## monoclinic Si2SO3 (C2), C2 order with 38% unlike pairs
RPA@r2SCAN results
energy per atom referenced to the C2-ordered phase with 54% unlike pairs: -21.91 meV atom⁻¹